Simulation summary

Formula	System	Functional	Remark	Core-level Zn 2p binding-energy shift (relative to its element's mean in the defect-free film) [eV]
amorphous In-Ga-Zn oxide (In:Ga:Zn = 1:3:2)	Zn atom (neighbours O at 2.03 and 2.11 Å; H at 1.58 Å; nearest metal Zn at 2.48 Å; 1.58 Å from the defect) at an O vacancy with one H 2.6 Å away (charge -1; as H on metal; the missing O was bonded to 1 Ga and 3 Zn; the metals nearest to the vacant site are Ga at 1.5 Å, Zn at 1.7 Å, Zn at 1.8 Å, Zn at 3.0 Å and Ga at 3.3 Å)	r2SCAN ΔSCF	not checked against measurements; a learned potential made the glass; metals trap two of the electrons, and in HSE06 such forms are almost never as stable as charge +1; without the cell's charged background, about 0.2 eV higher per unit of positive charge	0.44